DFT results

Formula, Symmetry, Case, Functional, Remark, Result
Ba3Ti2SnO9, Cmmm, -2% biaxial strain in the (001) plane, r2SCAN, doubtful, electron effective mass m* 1.70 m_0
Ni3Bi4, "C2/m, No. 12", +1% (001) biaxial strain, SevenNet-l3i5 (machine-learned potential), -, mean atomic volume 21.3 A^3/atom
HfTiSe2Te2, -, two-dimensional (2D) nanosheet, PBEsol, -, DOS near E_F (about ±0.2 eV) 0.271 states/eV per atom
GeTiCSn, "R3m, No. 160", -, rev-vdW-DF2, -, mean atomic volume 19.2 A^3/atom
BiSbSe3, R3m, -, PBEsol+D3, -, mean atomic volume 26.8 A^3/atom
hexagonal lanthanum oxysulphide, -, +2.4% axial strain along [0001] at fixed cross-section, HSE06@PBE, -, computed band gap E_g 4.35 eV
TiSiO4, P63mc, +0.5% biaxial strain in the (0001) plane, HSE06, -, computed minimum direct band gap 5.761 eV
TaMoCSi, "R3m, No. 160", +0.8% (0001) biaxial strain, LDA, -, DOS near E_F (about ±0.2 eV) 0.815 states/eV per atom; mean Fermi velocity ⟨v_F⟩ 3.636 10⁵ m/s